Simulation summary

Within DFT-r2SCAN, polar orthorhombic (Pca21) Hf0.5Zr0.5O2 with Al on 6.25% of the cation sites and compensating vacancies on 1.56% of the O sites (clamped to the polar phase's (001) plane at +1% biaxial strain, in its own lowest orientation, one quasi-random Hf15Zr15Al2O63 cell) (remark: not checked against measurements) is found to have a shortest edge of the pseudocubic cell of 5.009 Å, a middle edge of the pseudocubic cell of 5.080 Å and a longest edge of the pseudocubic cell of 5.313 Å.
Within DFT (LDA), polar orthorhombic (Pca21) ZrO₂ with Lu on 6.25% of the cation sites and compensating vacancies on 1.56% of the O sites (on a (001) polar-phase template at 0% epitaxial strain, in its own energetically favored orientation, one Zr₃₀Lu₂O₆₃ quasirandom configuration) (remark: not checked against measurements) is found to have a shortest edge of the pseudocubic cell of 5.026 Å, a middle edge of the pseudocubic cell of 5.054 Å and a longest edge of the pseudocubic cell of 5.215 Å.
Within DFT (LDA), polar orthorhombic (Pca21) ZrO₂ with Nd on 6.25% of the cation sites and compensating vacancies on 1.56% of the O sites (on a (111) polar-phase template at +2% epitaxial strain, in its own energetically favored orientation, one Zr₃₀Nd₂O₆₃ quasirandom configuration) (remark: not checked against measurements) is found to have a shortest edge of the pseudocubic cell of 5.080 Å, a middle edge of the pseudocubic cell of 5.101 Å and a longest edge of the pseudocubic cell of 5.269 Å.
Within DFT (LDA), non-polar orthorhombic (Pbcn) HfO2 with N on 3.12% of the anion sites and H on 3.12% of the anion sites (stress-free, Hf32O60N2H2 cell) (remark: not checked against measurements) is found to have a shortest edge of the pseudocubic cell of 4.910 Å, a middle edge of the pseudocubic cell of 5.135 Å and a longest edge of the pseudocubic cell of 5.602 Å.
the antipolar Pbca polymorph of ZrO₂ containing 3.12% aluminum in its cation sublattice and 1.56% chlorine in its anion sublattice (stress-free, Zr₃₁AlO₆₃Cl SQS supercell, one configuration) was studied in DFT (LDA) (remark: not checked against measurements), where its shortest edge of the pseudocubic cell equals 4.984 Å, its middle edge of the pseudocubic cell equals 5.033 Å and its longest edge of the pseudocubic cell equals 5.223 Å.
Within DFT-PBEsol, vacancy-compensated P42/nmc ZrO₂ with 6.25 cation% Al and 1.56% of the O sites empty (dopants filling adjacent cation layers in sequence, layer normal along c of the polar phase) (fully relaxed Zr₃₀Al₂O₆₃ supercell) (remark: not checked against measurements) is found to have a shortest edge of the pseudocubic cell of 5.052 Å, a middle edge of the pseudocubic cell of 5.058 Å and a longest edge of the pseudocubic cell of 5.163 Å.
the tetragonal polymorph of ZrO₂ (P42/nmc) with tin replacing 6.25% of the host cations (on a (111) polar-phase template at +2% epitaxial strain, in its own energetically favored orientation, one Zr₃₀Sn₂O₆₄ quasirandom configuration) was studied in r2SCAN+rVV10 (remark: not checked against measurements; the tetragonal cell is distorted, and is tetragonal only on average), where its shortest edge of the pseudocubic cell equals 5.109 Å, its middle edge of the pseudocubic cell equals 5.113 Å and its longest edge of the pseudocubic cell equals 5.261 Å.
Within DFT (LDA), monoclinic (P21/c) Hf0.5Zr0.5O2 with Ti on 12.5% of the cation sites (clamped to the polar phase's (111) plane at +2% biaxial strain, in its own lowest orientation, one quasi-random Hf14Zr14Ti4O64 cell) (remark: not checked against measurements) is found to have a shortest edge of the pseudocubic cell of 4.865 Å, a middle edge of the pseudocubic cell of 5.031 Å and a longest edge of the pseudocubic cell of 5.242 Å.
antipolar orthorhombic (Pbca) HfO2 with Sr on 3.12% of the cation sites and compensating vacancies on 1.56% of the O sites (clamped to the polar phase's (001) plane at +2% biaxial strain, in its own lowest orientation, one quasi-random Hf31SrO63 cell) was studied in r2SCAN+rVV10 (remark: not checked against measurements), where its shortest edge of the pseudocubic cell equals 4.932 Å, its middle edge of the pseudocubic cell equals 5.123 Å and its longest edge of the pseudocubic cell equals 5.348 Å.